formula  symmetry  system  theory  result
LaScGe2O7  C2  electrons  r²SCAN+SOC  Seebeck coefficient at 600 K (doping 1e+18 per cm³) -497 μV/K; Seebeck coefficient at 600 K (doping 1e+19 per cm³) -302 μV/K; Seebeck coefficient at 600 K (doping 1e+20 per cm³) -127 μV/K
monoclinic ErLiO2  P21/c, No. 14  mobile holes (h⁺)  r²SCAN+SOC  Seebeck coefficient at 600 K (doping 1e+18 per cm³) 808 μV/K; Seebeck coefficient at 600 K (doping 1e+19 per cm³) 610 μV/K; Seebeck coefficient at 600 K (doping 1e+20 per cm³) 411 μV/K; Seebeck coefficient at 600 K (doping 1e+21 per cm³) 212 μV/K
Cu2ZnSnS4  I-4  electrons  HSE06+SOC  Seebeck coefficient at 600 K (doping 1e+18 per cm³) -372 μV/K; Seebeck coefficient at 600 K (doping 1e+19 per cm³) -188 μV/K; Seebeck coefficient at 600 K (doping 1e+20 per cm³) -77 μV/K
monoclinic Mg2Ba3Sb4  C2/m, No. 12  electrons in the conduction band  HSE06+SOC  Seebeck coefficient at 600 K (doping 1e+18 per cm³) -19 μV/K; Seebeck coefficient at 600 K (doping 1e+19 per cm³) -28 μV/K; Seebeck coefficient at 600 K (doping 1e+20 per cm³) -83 μV/K
monoclinic Ga2SrSiO6  C2/c, No. 15  electrons in the conduction band  r²SCAN+SOC  Seebeck coefficient at 600 K (doping 1e+18 per cm³) -477 μV/K; Seebeck coefficient at 600 K (doping 1e+19 per cm³) -282 μV/K; Seebeck coefficient at 600 K (doping 1e+20 per cm³) -113 μV/K
AgP3S6  P2/c  electrons  HSE06+SOC  Seebeck coefficient at 600 K (doping 1e+18 per cm³) -690 μV/K; Seebeck coefficient at 600 K (doping 1e+19 per cm³) -492 μV/K; Seebeck coefficient at 600 K (doping 1e+20 per cm³) -296 μV/K; Seebeck coefficient at 600 K (doping 1e+21 per cm³) -124 μV/K
monoclinic LaAs2 (lanthanum diarsenide)  P21/c, No. 14  mobile holes (h⁺)  HSE06+SOC  Seebeck coefficient at 600 K (doping 1e+18 per cm³) 149 μV/K; Seebeck coefficient at 600 K (doping 1e+19 per cm³) 332 μV/K; Seebeck coefficient at 600 K (doping 1e+20 per cm³) 164 μV/K; Seebeck coefficient at 600 K (doping 1e+21 per cm³) 57 μV/K
Sn2GeF8  C2/m  holes  HSE06+SOC  Seebeck coefficient at 600 K (doping 1e+18 per cm³) 786 μV/K; Seebeck coefficient at 600 K (doping 1e+19 per cm³) 588 μV/K; Seebeck coefficient at 600 K (doping 1e+20 per cm³) 390 μV/K; Seebeck coefficient at 600 K (doping 1e+21 per cm³) 190 μV/K